ZrSrO$_3$ in Cmcm, -2.25% biaxial strain in the (001) plane, other dimensions held / DFT (PBEsol) / mean distance to the closest neighbouring atom: 2.152 Å / minimum first-shell coordination distance d$_{min}$ of Sr: 2.428 Å / longest Sr–neighbour distance in the first coordination sphere: 3.015 Å